{"formula": "triclinic C7H7N13O7", "sg": "P-1", "xc": "r2SCAN+rVV10", "conduction-band effective mass at 21° from [011] [m_0]": 9.3, "conduction-band effective mass at 15° from [01−1] [m_0]": 37, "electron effective mass at 3° from the normal to the bc plane [m_0]": 45}
{"formula": "rhombohedral Cd2MnPuO6 (cadmium manganese plutonium oxide)", "sg": "R-3", "xc": "r2SCAN+U", "saturation magnetisation μ_0M_s [T]": 0.65}
{"formula": "orthorhombic Ta2Ru3Pd3 intermetallic", "sg": "Pmmm", "xc": "r2SCAN", "electronic density of states N(E_F) with SO coupling [per eV per atom]": 0.62}
{"formula": "hexagonal YMg4Ag intermetallic", "sg": "P-62m", "xc": "r2SCAN", "elastic modulus c11 [GPa]": 60.7, "elastic modulus c12 [GPa]": 36.9, "elastic modulus c13 [GPa]": 48.0, "elastic modulus c33 [GPa]": 65.6, "elastic modulus c44 [GPa]": 40.9}
{"formula": "monoclinic KCuPdS5 (potassium copper palladium sulfide)", "sg": "P21/m", "xc": "r2SCAN shifted to the HSE06 gap", "computed absorption onset energy minus bandgap [eV]": 0.09, "direct absorption onset at α = 10 μm⁻¹ [eV]": 2.13, "absorption coefficient at 589 nm from direct transitions [per μm]": 6.4, "theoretical maximum power conversion efficiency of a 0.5 μm thick solar cell from direct absorption [%]": 20.0}
{"formula": "orthorhombic OsSi2 (osmium disilicide)", "sg": "Cmce", "xc": "r2SCAN", "electron band mass [m_0]": 0.51}
{"formula": "tetragonal ordered Zr0.5Ti0.5Ir", "sg": "P4/mmm", "xc": "r2SCAN", "enthalpy of formation [eV/atom]": -0.95}
{"formula": "Zr6IrAs2", "sg": "P-62m", "xc": "r2SCAN", "imaginary part of the interband dielectric function at 0.5 eV": 57, "imaginary part of the interband dielectric function at 0.75 eV": 48, "imaginary part of the interband dielectric function at 1 eV": 32, "imaginary part of the interband dielectric function at 1.25 eV": 30, "imaginary part of the interband dielectric function at 1.5 eV": 33, "imaginary part of the interband dielectric function at 2 eV": 21}
{"formula": "CuNiS2", "sg": "Cmc21", "xc": "r2SCAN", "magnetic moment [μB/atom]": 0.00}
{"formula": "monoclinic In5Ga6Sn intermetallic", "sg": "C2/m", "xc": "r2SCAN", "Fermi-level DOS projected onto In 5s orbitals (per eV per In atom)": 0.12, "Fermi-level DOS projected onto In 5p orbitals (per eV per In atom)": 0.23, "Fermi-level DOS projected onto Ga 4s orbitals (per eV per Ga atom)": 0.11, "Fermi-level DOS projected onto Ga 4p orbitals (per eV per Ga atom)": 0.29, "Fermi-level DOS projected onto Sn 5s orbitals (per eV per Sn atom)": 0.087, "Fermi-level DOS projected onto Sn 5p orbitals (per eV per Sn atom)": 0.34}
{"formula": "tetragonal La2MgSb4 (lanthanum magnesium antimonide)", "sg": "P-4m2", "xc": "r2SCAN+rVV10", "CIE 1976 lightness": 69, "color coordinate a*": 1, "b*": -6, "C* value in CIELAB color space": 6}
{"formula": "orthorhombic ScPd3Cu2 intermetallic", "sg": "Cmmm", "xc": "r2SCAN", "imaginary part of the interband dielectric function at 3 eV": 13, "imaginary part of the interband dielectric function at 5 eV": 6.7}
{"formula": "orthorhombic HfZr2CoCu2Al3", "sg": "Amm2", "xc": "r2SCAN", "main component V_zz of the EFG tensor at Cu [×10²¹ V/m²]": -3.75, "asymmetry parameter of the electric field gradient at Cu": 0.26, "magnitude of e²qQ/h at the Cu site [MHz]": 20.0, "Cu NQR frequency ν_NQR (highest line) [MHz]": 10.1}
{"formula": "tetragonal Ba2Pd3ZnSn4 intermetallic", "sg": "P-4m2", "xc": "r2SCAN", "unscreened Drude ħω_p [eV]": 4.42, "minimum unscreened plasma energy over polarizations [eV]": 3.22, "lowest plasmon energy [eV]": 11.39, "localized surface plasmon resonance quality factor −ε_1/ε_2 at 633 nm": 0.57, "solar absorptance at zero transmittance [%]": 39, "daylight transmittance of a 10 nm film [%]": 39}
{"formula": "monoclinic Y2Zr3Sn4 intermetallic", "sg": "P21/c", "xc": "r2SCAN", "electronic density of states N(E_F) with SO coupling [per eV per atom]": 0.65}
{"formula": "monoclinic Zr7In3 intermetallic", "sg": "C2/m", "xc": "r2SCAN", "average Bader volume per Zr atom [Å3]": 20.1, "average Bader volume per In atom [Å3]": 27.7}
{"formula": "cubic Na6MgH8 (sodium magnesium hydride)", "sg": "Fm-3m", "xc": "r2SCAN", "formation energy relative to the convex hull [meV per atom]": 5, "atomisation energy per atom [eV/atom]": 2.08, "density [g/cm³]": 1.36}
{"formula": "Ti6NiIn2", "sg": "P-62m", "xc": "r2SCAN", "Fermi-level density of states [per eV per atom]": 0.61}
{"formula": "orthorhombic Ca3La3Pd4 intermetallic", "sg": "Amm2", "xc": "r2SCAN", "number of 5d electrons per lanthanum atom in filled states": 2.2, "normalized first moment of the occupied La 5d projected density of states about E_F [eV]": -1.99, "number of 4f electrons per lanthanum atom in filled states": 0.1, "normalized first moment of the occupied La 4f projected density of states about E_F [eV]": -2.18, "number of 4d electrons per palladium atom in filled states": 9.4, "normalized first moment of the occupied Pd 4d projected density of states about E_F [eV]": -3.24}
{"formula": "cubic ordered Ge0.125Si0.875", "sg": "P-43m", "xc": "GW (G₀W₀@r2SCAN)", "computed direct gap E_g^dir [eV]": 1.12, "QP renormalization factor Z_VBM": 0.77, "Z(CBM)": 0.79, "computed SOC-corrected band gap [eV]": 1.09, "computed lowest direct energy gap with spin–orbit effects [eV]": 1.09}
{"formula": "trigonal Rb2Gd2TeS3", "sg": "P3m1", "xc": "r2SCAN+rVV10", "formation energy relative to the convex hull [meV per atom]": 27, "atomisation energy per atom [eV/atom]": 4.73, "density [g/cm³]": 4.95, "formation enthalpy with spin-orbit coupling [eV/atom]": -1.983}
{"formula": "tetragonal Ag2TiSiO5", "sg": "P4/nmm", "xc": "r2SCAN", "number of 2p electrons per oxygen atom in filled states": 5.0, "O 2p-band center vs. VBM (occupied states) [eV]": -3.90}
{"formula": "SrMg", "sg": "C2/m", "xc": "r2SCAN", "imaginary part of the interband dielectric function at 0.5 eV": 64, "imaginary part of the interband dielectric function at 0.75 eV": 51, "imaginary part of the interband dielectric function at 1 eV": 25, "imaginary part of the interband dielectric function at 1.25 eV": 16, "imaginary part of the interband dielectric function at 1.5 eV": 15, "imaginary part of the interband dielectric function at 2 eV": 6.6}
{"formula": "orthorhombic Ag2Zn4Al5 intermetallic", "sg": "Pbam", "xc": "r2SCAN", "real part of the dielectric function at 633 nm": -37, "imaginary relative permittivity (2nk) at 633 nm": 23}